Computed values

bare monoclinic HfO2(001), O atom (in HO2; bonded to H and O, and to Hf of the surface; donating an H bond to O) of reacted H2O2 (split into HO2 (on Hf) and H (on O)), coverage 0.95 per nm²; PBEsol ΔSCF on r²SCAN+rVV10 geometries (remark: not checked against measurements; the surface is metastable, as it has a lower form; other products may be lower; less sure, as electrons probably drifted into a level that the hole pulls down); O 1s XPS chemical shift vs. O bonded to both H and O in the free H2O2 molecule -1.77 eV
clean titanium (0001) surface, ordered monolayer of the amine C12H27N (R-NH2 → RNH2*, R = dodecyl), grafting density 4.49 molecules/nm², 1 per simulation cell; rev-vdW-DF2 (remark: r2SCAN+rVV10's magnetism here may be an artefact; without spin, though the layer may be magnetic); n(gauche) for the tail bonds 0 per cell; mean number of adsorbate–substrate bonds 1 per molecule; molecule–substrate bond length d(N–Ti) 2.23 angstrom
additional S atom in a-WN, in one cell, at the highest saddle of the easiest endless path, with nearby atoms N 2.31, W 2.33, W 2.36, N 2.39, W 2.42, N 2.57, N 2.59, W 2.64, W 2.84 Å away; r²SCAN (remark: a learned potential made the glass); magnitude of the imaginary mode of S in a rigid host, lowest of three modes 42 1/cm; middle of the three S normal-mode frequencies in a rigid host 349 1/cm; wavenumber of the highest of three localised sulfur modes in a rigid host 436 1/cm
hydroxylated α-cristobalite SiO2(101) (single silanols, 4.9 OH/nm²), O atom (in GeH3O3; bonded to 2 O) of the adsorbed product of the step O-GeH3* + O3 → O-GeH2(OOOH)* (earlier: Ge2H6 binds at O-H and loses GeH3 as GeH4; GeH3 = germyl), adsorbed at an areal density of 0.61/nm²; r²SCAN on r²SCAN+rVV10 geometries (remark: the product may have lower forms); Bader charge on O in the ground state -0.05 e
OH⁻(aq) cleavage of the Si-C linkage of SiF3-CH=CH2, a cluster representing a low-k film as made or after plasma, associative alternative to the lowest reaction path identified, at 1 M etchant with 3 more explicit waters; ωB97M-V/SMD//B3LYP-D4 (remark: this method missed its lab check; rough, as a constrained structure stands in for a saddle); activation free energy at 25 °C (largest rise from the reactants or any earlier minimum) 130.0 kJ/mol
transition state of the gas-phase reaction MoCp2 + Si(NH2)(OSiH3)3 → MoH(NHSi(OSiH3)3)Cp2, triplet path; second reactant: a molecular model of an amino group on oxide; surface modeled: silicon oxynitride; ωB97X-D3(BJ); imag. freq. (abs. value) 1277 1/cm; Hirshfeld partial charge summed over the first reactant's atoms 0.18 e; sum of atomic spin populations over the first reactant 1.87
hydroxylated bixbyite In2O3(111) substrate with 3.4 × 10¹⁴ bridging OH groups/cm², surface In atom (bonded to 5 O; 1.5 Å below the adsorbate-free surface's top heavy atom) beside reacted Hf(NEtMe)4 (turned into C12H33HfN4 (with H from the slab, on O)), adsorbed at an areal density of 0.56/nm²; r²SCAN ΔSCF on r²SCAN+rVV10 geometries (remark: its lab check passed, but had no case like this; its calibration, in a metal, may not carry over; other products may be lower; less sure, as electrons probably drifted into a level that the hole pulls down); In 3d5/2 BE (vs. E_vac of the adsorbate-free surface, one-point calibration to experiment) 448.68 eV
aqueous-phase H3PO4 attack that cleaves the Ga–O bond of the Ga-silicate model cluster Ga(OH)2(H2O)-OSi(OH)3, 3 extra explicit H2O, [etchant] = 1 M, incoming ligand coordinates to the metal first; ωB97M-V/C-PCM//B3LYP-D4 (remark: this method missed its lab check; includes the metal's uptake of water; the metal may hold too few waters; forms with a further bridge, which can be much lower, were left out); G(product complex) − G(separated reactants) at 25 °C -29.5 kJ/mol